formula & system & method & remark & result \\
\hline
amorphous HfO$_{2}$/amorphous InGaZn$_{4}$O$_{7}$ heterostructure & Hf atom (bonded to 5 O at 1.98 to 2.11 Å; 3.2 Å from the defect's centre; 1.0 Å into the amorphous HfO2 from the interface) at an O vacancy with added 2 H (charge +2; 1.4 Å into the amorphous InGaZn4O7 from the interface) in a stack & HSE06 ΔSCF & atoms' shifts narrowly missed their lab check; one small model of the interface; includes a wider rearrangement of the stack; atoms move off their sites; the frozen core made Hf's shifts 21% too large in test molecules & ΔBE(Hf 4f) vs. the interior mean of defect-free amorphous HfO$_{2}$ 0.10 eV \\
amorphous HfO$_{2}$/amorphous Al$_{2}$O$_{3}$ heterostructure & Hf atom (bonded to 1 H at 1.98 Å and 6 O at 2.03 to 2.30 Å; bonded to the added H; 5.7 Å into the amorphous HfO2 from the other interface) at interstitial H (charge -1; 4.2 Å into the amorphous HfO2 from the interface) in a stack & HSE06 ΔSCF & atoms' shifts narrowly missed their lab check; one small model of the interface; includes a wider rearrangement of the stack; the frozen core made Hf's shifts 21% too large in test molecules & Hf 4f CLS vs. the same atom with the defect absent -0.24 eV \\
HfO$_{2}$/SiO$_{2}$ gate stack on Si(110) & Hf atom (bonded to 5 O at 2.00 to 2.07 Å; 2.7 Å from the defect's centre; 2.1 Å into the amorphous HfO2 from the SiO2/HfO2 interface nearest the channel's lower face) at interstitial H (charge +1; 2.4 Å into the amorphous HfO2 from the SiO2/HfO2 interface nearest the channel's lower face) in a stack & PBEsol ΔSCF on HSE06 geometries & atoms' shifts narrowly missed their lab check; one small model of the interface; without the defect, a final state kept from drawing electrons into an empty level; a final state kept from drawing electrons into an empty level; the frozen core made Hf's shifts 21% too large in test molecules & Hf 4f CLS vs. the same atom with the defect absent 0.58 eV; Hf 4f initial-state shift referenced to the same atom without the defect 0.57 eV; final-state term of ΔE$_{B}$(Hf 4f) relative to the same atom in the defect-free model 0.01 eV \\
m-phase HfO$_{2}$(001) on an amorphous SiO$_{2}$ layer & Hf atom (bonded to 6 O at 1.95 to 2.32 Å; 3.4 Å from the defect's centre; 1.4 Å into the monoclinic HfO2 from the interface) at an O vacancy with added 2 H (charge +4; 0.1 Å into the amorphous SiO2 from the interface) in a stack & PBEsol ΔSCF on HSE06 geometries & atoms' shifts narrowly missed their lab check; one small model of the interface; the passivant doesn't stay bonded at the defect; a final state kept from drawing electrons into an empty level; the frozen core made Hf's shifts 21% too large in test molecules & Hf 4f BE shift vs. the mean BE inside defect-free m-HfO$_{2}$ 1.77 eV; initial-state contribution to the Hf 4f core-level shift relative to the average line inside defect-free monoclinic HfO$_{2}$ 1.72 eV; Hf 4f ΔBE, final-state part (ref. mean line inside defect-free m-HfO$_{2}$) 0.05 eV \\
amorphous HfO2 on monolayer WSe2 & Hf atom (bonded to 7 O at 2.05 to 2.50 Å and 1 Cl at 2.38 Å; bonded to the added Cl; 2.8 Å into the amorphous HfO2 from the interface) at an O dangling bond (backed by one Hf) with Cl in place of the O (charge 0; 1.2 Å into the amorphous HfO2 from the interface) in a stack & r2SCAN ΔSCF on HSE06+D3(BJ) geometries & atoms' shifts narrowly missed their lab check; one small model of the interface; the frozen core made Hf's shifts 21% too large in test molecules & Hf 4f CLS vs. the same atom with the defect absent 0.24 eV \\
HfO2 on Si(001) & Hf atom (bonded to 6 O at 2.00 to 2.31 Å and 1 F at 2.66 Å; bonded to the added F; 3.1 Å into the amorphous HfO2 from the interface) at an O vacancy with added F (charge +1; 0.5 Å into the amorphous HfO2 from the interface) in a stack & HSE06 ΔSCF & atoms' shifts narrowly missed their lab check; one small model of the interface; the frozen core made Hf's shifts 21% too large in test molecules & Hf 4f CLS vs. the same atom with the defect absent 0.11 eV \\
amorphous HfO$_{2}$/amorphous In$_{2}$O$_{3}$ heterostructure & Hf atom (bonded to 6 O at 2.00 to 2.20 Å; 3.0 Å from the defect's centre; 0.5 Å into the amorphous HfO2 from the interface) at an O vacancy with added N (charge +5; 0.4 Å into the amorphous In2O3 from the interface) in a stack & HSE06 ΔSCF & atoms' shifts narrowly missed their lab check; one small model of the interface; includes a wider rearrangement of the stack; an unsure alignment; atoms move off their sites; the passivant doesn't stay bonded at the defect; a lower structure may be missing; the frozen core made Hf's shifts 21% too large in test molecules & Hf 4f CLS vs. the same atom with the defect absent 0.20 eV \\
1L WS$_{2}$ covered by amorphous HfO$_{2}$ & Hf atom (bonded to 5 O at 1.92 to 2.17 Å; 2.3 Å from the defect's centre; 6.7 Å into the amorphous HfO2 from the interface) at an O vacancy (charge 0; 5.2 Å into the amorphous HfO2 from the interface) in a stack & r2SCAN ΔSCF on HSE06+D3(BJ) geometries & atoms' shifts narrowly missed their lab check; one small model of the interface; the frozen core made Hf's shifts 21% too large in test molecules & Hf 4f CLS vs. the same atom with the defect absent -0.58 eV \\